DFT results

We ran HSE on Ga_As–Si_As in gallium(III) arsenide (charge 0, spin 1/2, about C1 symmetry, nucleus: As with 4 Ga at 2.46 to 2.48 Å, 3.82 Å from the atom with the most spin) (remark: sensitive to the k-mesh; the isotropic part lacks core polarization; in a test radical the isotropic part was over 25% off the all-electron value) and found that its arsenic-75 hyperfine tensor eigenvalue with the smallest absolute value is 8.61 MHz, its ⁷⁵As hyperfine principal component A2 (ordered by magnitude) is 11.2 MHz and its ⁷⁵As A-tensor principal value A3 (ordered by increasing magnitude) is 54.1 MHz.